Computed values

compound	space group	system	method	remark	result
BaMg2Si2	I4/mmm	-	WC	-	density of states within about 0.2 eV of the Fermi level 0.303 states/eV per atom
ZnHfF6	Fm-3m	-	PBEsol	without LO-TO splitting	top optical phonon 668 cm⁻¹
GaAl3PAs3	Cm	-0.5% biaxial strain parallel to (010)	r2SCAN0	-	calculated smallest direct gap 3.358 eV
cubic dicalcium stannide	-	-	PBEsol	-	volume 34.7 Å³ per atom